First-principles data

a shorted capacitor of polar (Pca21) ZrO2 (111) between Ru(0001) electrodes, 6 cation planes thick, hcp Ru strained to fit the film, abrupt single-domain model, polarization counted from cubic fluorite, with 1/2 O removed and 1/2 F added for each outermost cation at its top interface, polarized toward the top interface by RPBE on r²SCAN+rVV10 geometries (remark: the same calculation in HSE06 missed its lab check) => electron barrier height for polarization directed away from the interface 1.40 eV, electron injection barrier at the electrode to which the polarization points 1.53 eV, p-type SBH (polarization away from the interface) 2.49 eV, p-type Schottky barrier with polarisation pointing towards the interface 2.36 eV
shorted parallel-plate capacitor made of (0001)-oriented WZ Al0.86B0.14N and (111)-oriented, nitrogen-terminated NbN electrodes, 8 cation layers thick, ordered alloy with zigzag minority-cation chains, rock-salt NbN strained to match the film, single domain by r²SCAN+rVV10 (remark: the same calculation in HSE06 missed its lab check; an electrode reconstructed; an interface reacted) => electron barrier height for polarization directed away from the interface 3.45 eV, electron injection barrier at the electrode to which the polarization points 2.50 eV, p-type SBH (polarization away from the interface) 1.22 eV, p-type Schottky barrier with polarisation pointing towards the interface 2.17 eV
TiN/o-Hf0.5Zr0.5O2/TiN stack in short circuit ((001)-oriented Pca2_1 film, Ti-terminated (111) electrodes), single-domain ordered alloy with 8 cation layers, abrupt contacts to rock-salt TiN strained to the film's lattice, zero of polarization at cubic fluorite, polarized away from the top contact, where 1/6 O is added per outermost cation by RPBE on r²SCAN+rVV10 geometries (remark: the same calculation in HSE06 missed its lab check; the film became distorted at an interface) => electron barrier height for polarization directed away from the interface 0.77 eV, electron injection barrier at the electrode to which the polarization points 0.34 eV
a shorted capacitor of tetragonal (P42/nmc) ZrO2 (100) between O-ended IrO2(100) electrodes, 8 cation planes thick, clamped to the polar phase's lattice, pseudocubic indices, fourfold axis in the plane along the polar phase's long axis, rutile IrO2 strained to fit the film, single domain by LDA on r²SCAN+rVV10 geometries (remark: the same calculation in HSE06 missed its lab check) => electron injection barrier (average of top and bottom contacts) 1.98 eV, hole barrier height averaged over both interfaces 1.94 eV
Mo(110)/w-Al0.67Sc0.33N(0001)/Mo(110) capacitor in short circuit, 8 cation planes thick, ordered alloy with zigzag chains of the rarer cation, bcc Mo strained to fit the film, abrupt single-domain model, with 1/3 N removed and 1/3 O added for each outermost cation at its top interface, polarized toward the top interface by LDA on r²SCAN+rVV10 geometries (remark: the same calculation in HSE06 missed its lab check) => electron barrier height for polarization directed away from the interface 0.75 eV, electron injection barrier at the electrode to which the polarization points 0.59 eV, p-type SBH (polarization away from the interface) 1.99 eV, p-type Schottky barrier with polarisation pointing towards the interface 2.15 eV
shorted MIM capacitor with a wurtzite GaN(0001) layer and LaNiO3(001) electrodes (NiO2 termination), 8 cation monolayers thick, cubic perovskite LaNiO3 strained to fit the film, single domain by spin-polarized r²SCAN+rVV10 on geometries relaxed without spin (remark: the same calculation in HSE06 missed its lab check; an electrode reconstructed; an interface reacted; sensitive to spin; in GaN, electron barriers came out too high and hole barriers too low) => electron barrier height for polarization directed away from the interface 1.20 eV, electron injection barrier at the electrode to which the polarization points 0.88 eV, p-type SBH (polarization away from the interface) 1.12 eV, p-type Schottky barrier with polarisation pointing towards the interface 1.45 eV
Pt(111)/w-Al0.67Sc0.33N(0001)/Pt(111) capacitor in short circuit, 8 cation planes thick, ordered alloy with zigzag chains of the rarer cation, fcc Pt strained to fit the film, abrupt single-domain model, with Hf in place of all the outermost cations at its top interface, polarized toward the top interface by RPBE on r²SCAN+rVV10 geometries (remark: the same calculation in HSE06 missed its lab check) => electron barrier height for polarization directed away from the interface 1.39 eV, electron injection barrier at the electrode to which the polarization points 0.83 eV, p-type SBH (polarization away from the interface) 1.30 eV, p-type Schottky barrier with polarisation pointing towards the interface 1.86 eV
RuAl/Hf0.5Zr0.5O2/RuAl capacitor (polar Pca2_1 (001) film, (110) electrodes, short-circuited), 8 cation planes thick, ordered alloy, CsCl-type RuAl strained to fit the film, abrupt single-domain model, polarization counted from cubic fluorite, with 1 O added for each outermost cation at its top interface, polarized toward the top interface by RPBE on r²SCAN+rVV10 geometries (remark: the same calculation in HSE06 missed its lab check) => electron barrier height for polarization directed away from the interface 1.43 eV, electron injection barrier at the electrode to which the polarization points 1.38 eV, p-type SBH (polarization away from the interface) 2.72 eV, p-type Schottky barrier with polarisation pointing towards the interface 2.77 eV
shorted metal/ferroelectric/metal capacitor with a tetragonal PbTiO3 (001) film (space group P4mm) between a SrO-ended SrRuO3(001) bottom contact and an Al(001) top contact, 17-cation-plane film with TiO2 terminations, cubic-perovskite SrRuO3 and fcc Al matched to the film in-plane lattice, sharp interfaces, single domain, P pointing toward the bottom interface by LDA on r²SCAN+rVV10 geometries (remark: the same calculation in HSE06 missed its lab check; an electrode reconstructed; carriers spilled into the film in r2SCAN+rVV10, so barriers and fields reflect a pinned band edge, not the interface) => electron barrier height for polarization directed away from the interface -0.13 eV, electron injection barrier at the electrode to which the polarization points -0.19 eV, p-type SBH (polarization away from the interface) 1.73 eV, p-type Schottky barrier with polarisation pointing towards the interface 1.79 eV
a shorted capacitor of polar (Pca21) HfO2 (001) between Ti-ended TiN(111) electrodes, 8 cation planes thick, rock-salt TiN strained to fit the film, abrupt single-domain model, polarization counted from cubic fluorite, with 1/2 O removed and 1/2 F added for each outermost cation at its top interface, polarized away from the top interface by LDA on r²SCAN+rVV10 geometries (remark: the same calculation in HSE06 missed its lab check) => electron barrier height for polarization directed away from the interface 1.07 eV, electron injection barrier at the electrode to which the polarization points 1.06 eV, p-type SBH (polarization away from the interface) 3.23 eV, p-type Schottky barrier with polarisation pointing towards the interface 3.24 eV
(111)-oriented polar orthorhombic Hf0.5Zr0.5O2 (space group Pca2_1) between short-circuited (0001)-oriented ruthenium electrodes, 6 cation planes thick, ordered alloy, hcp Ru strained to fit the film, abrupt single-domain model, polarization counted from cubic fluorite, with V in place of all the outermost cations and 1/2 O added for each outermost cation at its top interface, polarized away from the top interface by RPBE on r²SCAN+rVV10 geometries (remark: the same calculation in HSE06 missed its lab check; sensitive to spin) => electron barrier height for polarization directed away from the interface 1.87 eV, electron injection barrier at the electrode to which the polarization points 1.86 eV, p-type SBH (polarization away from the interface) 2.21 eV, p-type Schottky barrier with polarisation pointing towards the interface 2.22 eV
a shorted capacitor of polar (Pca21) Hf0.5Zr0.5O2 (111) between Ir(111) electrodes, 6 cation planes thick, ordered alloy, fcc Ir strained to fit the film, abrupt single-domain model, polarization counted from cubic fluorite, with 1/2 O removed and 1/2 N added for each outermost cation at its top interface, polarized away from the top interface by RPBE on r²SCAN+rVV10 geometries (remark: the same calculation in HSE06 missed its lab check) => electron barrier height for polarization directed away from the interface 1.77 eV, electron injection barrier at the electrode to which the polarization points 2.05 eV, p-type SBH (polarization away from the interface) 2.37 eV, p-type Schottky barrier with polarisation pointing towards the interface 2.09 eV